Crystal & System & Theory & Remark & Thermodynamically stable charge state with the Fermi level at the Si valence band maximum [e] & Equilibrium charge state at E$_{F}$ = E$_{C}$ in Si [e] \\
\hline
regular Si-Si bond with added F near the interface of SiO2 on Si(001) & a-SiO$_{2}$ side of interface 2, d = 0.2 Å & HISS & one site in one model; shallow levels aren't counted; the passivant doesn't stay bonded at the defect & 1 & -1 \\
Si dangling bond back-bonded to three Si atoms near the interface of a Si(001)/SiO$_{2}$/HfO$_{2}$ stack & 0.7 Å above the lower Si(001)/SiO$_{2}$ interface, in the Si, interface 4 & r2SCAN meta-GGA & one site in one model; shallow levels aren't counted & 0.00 & -1 \\
silicon vacancy close to the Si(001)/Si$_{3}$N$_{4}$ interface & 5.5 Å into the Si from interface 2, Si coordination 4 & HSE06 hybrid DFT & one site in one model; shallow levels aren't counted & 0.00 & -1 \\